Simulation summary

DFT-r2SCAN run on Ti6In2CO [Fm-3m] finished: interband contribution to ε2 at 3 eV = 14, interband contribution to ε2 at 5 eV = 8.0
DFT-r2SCAN run on TmCuSb2 [P4/nmm] finished: nearest-neighbour Cu–Sb distance = 2.65 Å, nearest-neighbour Sb–Sb distance = 2.99 Å, nearest-neighbour Tm–Sb distance = 3.12 Å
DFT-r2SCAN run on Fe3PdAl4 [P2/m] finished: calculated band gap = 0.00 eV
r2SCAN+rVV10 run on TlSO2Br [Pmmn] finished: energy above the ground-state hull = 50 meV/atom, crystal binding energy relative to isolated atoms = 3.54 eV/atom, ρ_calc = 5.12 g cm⁻³, SOC-corrected formation energy = -0.979 eV/atom
DFT-r2SCAN run on PbLuCuS3 [Cmcm] finished: calculated spin-orbit-corrected direct band-gap energy = 1.72 eV
r2SCAN+U run on AgNi(SO4)2 [P-1] finished: Pugh ratio (K/G) = 1.19, longitudinal sound velocity = 4.02 km s⁻¹, shear-wave speed cs = 2.53 km s⁻¹, average sound velocity = 2.79 km s⁻¹, Debye temperature (ΘD) = 358 K, glass limit of κ_lat = 0.94 W m-1 K-1
DFT-r2SCAN run on WMnCo [Imma] finished: intensity reflection coefficient at 450 nm = 59 %, intensity reflection coefficient at 550 nm = 59 %, intensity reflection coefficient at 633 nm = 59 %, intensity reflection coefficient at 650 nm = 60 %
DFT-r2SCAN run on Th2Ni2Te [C2/m] finished: intensity reflection coefficient at 450 nm = 44 %, intensity reflection coefficient at 550 nm = 42 %, intensity reflection coefficient at 633 nm = 41 %, intensity reflection coefficient at 650 nm = 41 %
DFT-r2SCAN run on Sc3Cu4Ge4 [Immm] finished: density of states at the Fermi level = 0.20 per eV per atom
DFT-r2SCAN run on La2IrCu3 [Fmmm] finished: mean atomic volume = 20.9 Å3/atom
DFT-r2SCAN run on CaCu4As2 [R-3m] finished: electric field gradient Vzz at Ca = -0.56 ×10²¹ V/m², Ca quadrupolar asymmetry parameter ηQ = 0.00, Ca NQCC (absolute value) = 0.555 MHz, highest Ca NQR frequency = 0.119 MHz, electric field gradient Vzz at As = 1.31 ×10²¹ V/m², As quadrupolar asymmetry parameter ηQ = 0.00
DFT-r2SCAN run on ScPd5In4 [P4/mmm] finished: mean atomic volume = 17.5 Å3/atom
DFT-r2SCAN run on Rh4PtGa5 [P4/mmm] finished: average partial charge on rhodium by Bader partitioning = -0.66 e, average partial charge on platinum by Bader partitioning = -0.79 e, average partial charge on gallium by Bader partitioning = 0.69 e
DFT-r2SCAN run on Zr2Au4Zn3 [C2/m] finished: maximum ρλ over the transport axes = 23.9 ×10⁻¹⁶ Ω m²
DFT-r2SCAN run on Ba4AcIr3O12 [C2/m] finished: me*[100] = 1.4 mₑ, electron effective mass along the b axis = 10 mₑ
r2SCAN+rVV10 run on FrRbTe4 [P4/mmm] finished: formation energy = -0.67 eV/atom
DFT-r2SCAN run on MgRuGe2 [Cmcm] finished: Ru 4d projected DOS at the Fermi level (states/eV per Ru atom) = 0.56, Ge 4s projected DOS at the Fermi level (states/eV per Ge atom) = 0.038, Ge 4p projected DOS at the Fermi level (states/eV per Ge atom) = 0.12
DFT-HSE06 run on C6H10CuN2O6S [P-1] finished: calculated direct band gap = 3.65 eV
DFT-r2SCAN run on HfPd5In4 [P4/mmm] finished: average Bader volume per Hf atom = 12.9 Å³, average Bader volume per Pd atom = 19.2 Å³, average Bader volume per In atom = 17.0 Å³
DFT-HSE06 run on SrNiTi(PO4)3 [R3] finished: maximum absolute local magnetic moment on Ni (atomic-sphere integration) = 1.69 μ_B
DFT-HSE06 run on CsCrGe2Br8 [P-3] finished: maximum absolute local magnetic moment on Cr (atomic-sphere integration) = 2.91 μ_B
DFT-r2SCAN run on ordered LaGa0.5Al3.5 [P4mm] finished: real part of the dielectric function at 633 nm = -4.0, imaginary dielectric function ε2(633 nm) = 25
DFT-r2SCAN run on Ca3Ag4Si4 [Immm] finished: volume-normalized absorption cross section of a small nanosphere in water (400–700 nm) = 24 μm²/μm³, volume-normalized absorption cross section of a small nanosphere in water (700–1350 nm) = 11 μm²/μm³
r2SCAN+rVV10 run on (H3O)2SnCl6·8H2O [P21/c] finished: formation energy = -1.09 eV/atom